With r2SCAN meta-GGA, we obtain for Ru replacing Cu at the Σ5 (310) symmetric tilt boundary about [001] in the θ phase CuAl2 (substituting for Cu on the boundary plane, one solute atom per 0.91 nm²) (remark: not checked against measurements) an E_seg relative to a substitutional site in bulk CuAl2 (negative if bound) of -0.01 eV.